Simulation summary

DFT-HSE06 gives a Ca-for-Ga substitution next to a Sc-for-Ga substitution in wurtzite GaN (P6_3mc) (charge +1, spin 1, about Cs symmetry, nucleus: Ga with 4 N at 1.93 to 1.95 Å, 4.66 Å from the atom with the most spin, mean of 2 alike) (remark: the isotropic part lacks core polarization) a ⁶⁹Ga isotropic hyperfine coupling of -5.58 MHz and a b(⁶⁹Ga) (axial hf term, A∥ = a + 2b) of 1.63 MHz.